First-principles data

| crystal | symmetry | method | result |
|---|---|---|---|
| rhombohedral Ni₂CuAuZn₄ | #166 | r2SCAN | nearest neighbours (Cu–Zn) 2.45 Å; nearest neighbours (Ni–Zn) 2.49 Å; nearest neighbours (Au–Zn) 2.59 Å |
| orthorhombic Y₅PtGa₂ | #55 | r2SCAN | nearest neighbours (Y–Pt) 2.83 Å; nearest neighbours (Y–Ga) 3.01 Å |
| cubic Laves phase PrPt₂ | - | r2SCAN | nearest neighbours (Pt–Pt) 2.75 Å; nearest neighbours (Pr–Pt) 3.23 Å |
| Ga2TiF8 | C2/m | r²SCAN+U | nearest neighbours (Ga–F) 1.86 Å; nearest neighbours (Ti–F) 1.88 Å |